First-principles data

SnNb6S8 (P-3) by DFT-r2SCAN → mean energy of the filled sulfur 3p states measured from the Fermi level -4.75 eV
Hf4C2SeS (P-6m2) by DFT-r2SCAN → mean energy of the filled sulfur 3p states measured from the Fermi level -5.66 eV